Calculated properties

* amorphous oxide of In and Zn in the atomic ratio 1:5, Zn atom (bonded to 4 O; 3.36 Å from the defect) at interstitial H (charge -1; as H on metal; nearest metals Zn at 1.7 Å, In at 1.9 Å, Zn at 2.7 Å, Zn at 2.8 Å and Zn at 3.0 Å): r2SCAN meta-GGA (remark: not checked against measurements; a learned potential made the glass; usually not the lowest form at this charge; includes a lasting rearrangement of the glass; without the cell's charged background, about 0.2 eV higher per unit of positive charge; with the core hole its sign may differ) initial-state chemical shift of the Zn 1s binding energy from its mean in the defect-free film -0.11 eV, initial-state Zn 1s core-level shift (CLS) from the same atom's binding energy in the pristine structure 0.18 eV
* amorphous oxide of Ga and Zn in the atomic ratio 1:5, Zn atom (bonded to 5 O; 2.60 Å from the defect) at interstitial H (charge +1; as a hydroxyl; nearest metals Zn at 2.4 Å, Zn at 2.5 Å, Zn at 2.6 Å, Zn at 2.8 Å and Zn at 2.8 Å): r2SCAN meta-GGA (remark: not checked against measurements; a learned potential made the glass; without the cell's charged background, about 0.2 eV higher per unit of positive charge; with the core hole its sign may differ) initial-state chemical shift of the Zn 1s binding energy from its mean in the defect-free film -0.19 eV, initial-state Zn 1s core-level shift (CLS) from the same atom's binding energy in the pristine structure 0.10 eV
* non-crystalline In–Ga–Zn oxide with [In]:[Ga]:[Zn] = 2:1:3, Zn atom (bonded to 4 O; to 5 O without the defect; 2.53 Å from the defect) at an O vacancy (charge +2; the missing O was bonded to 2 Ga and 2 Zn; nearest metals Ga at 1.9 Å, Zn at 2.4 Å, Ga at 2.4 Å, Zn at 2.5 Å and Zn at 3.6 Å): r2SCAN meta-GGA (remark: not checked against measurements; a learned potential made the glass; includes a lasting rearrangement of the glass; without the cell's charged background, about 0.2 eV higher per unit of positive charge; with the core hole its sign may differ) initial-state chemical shift of the Zn 1s binding energy from its mean in the defect-free film -0.30 eV, initial-state Zn 1s core-level shift (CLS) from the same atom's binding energy in the pristine structure 0.28 eV